Mg4Cd4S5Se3 (R3m, no. 160) was studied in DFT-PBEsol, where its formation energy equals -0.95 eV/atom.

TiNbCo4 (F-43m, no. 216) was studied in DFT-PBE (remark: doubtful: it includes the strain energy of another functional's geometry), where its formation energy equals -0.18 eV/atom.

Within PET-OMat-S (machine-learned potential), HgCdSTe (R3m, no. 160) is found to have a formation energy of -0.33 eV/atom.

Within DFT-PBE, Pb3Hg3S2Se4 (P4mm, no. 99) is found to have a formation energy of -0.25 eV/atom.

Ga6P2AsSb3 (P3m1, no. 156) was studied in DFT (LDA) (remark: doubtful: it includes the strain energy of another functional's geometry), where its formation energy equals -0.21 eV/atom.

Ag2HgGeS4 (I-4, no. 82) was studied in DFT-PBEsol, where its formation energy equals -0.25 eV/atom.

Within TPSS, HFeSe2 (Cmcm, no. 63) (remark: doubtful: it includes the strain energy of another functional's geometry) is found to have a formation energy of 0.01 eV/atom.

RhCo2Ni (P4/mmm, no. 123) was studied in DFT-PBEsol, where its formation energy equals 0.07 eV/atom.

Within MACE-MPA-0 (machine-learned potential), MgZnAs2O7 (C2) is found to have a formation energy of -1.73 eV/atom.

Cs2AgAuCl6 (Fm-3m, no. 225) was studied in PBEsol+D3(BJ) (remark: doubtful: it includes the strain energy of another functional's geometry), where its formation energy equals -1.21 eV/atom.

HfZrMoN3 (P3m1, no. 156) was studied in DFT-r2SCAN, where its formation energy equals -1.40 eV/atom.

Within r²SCAN+rVV10, Pb2SSe (P4/nmm) is found to have a formation energy of -0.70 eV/atom.

Within DFT-PBE, RuMoN2 (P-3m1, no. 164) is found to have a formation energy of 0.12 eV/atom.

MnPTe3 (C2/m, no. 12) was studied in SCAN (remark: doubtful: it includes the strain energy of another functional's geometry), where its formation energy equals -0.11 eV/atom.

A sheet of WZrS3Se was studied in MACE-MPA-0 (machine-learned potential), where its formation energy equals -1.02 eV/atom.

Within PET-MAD-S 1.6 (machine-learned potential), ordered InP0.25As0.75 (Amm2, no. 38) is found to have a formation energy of -0.38 eV/atom.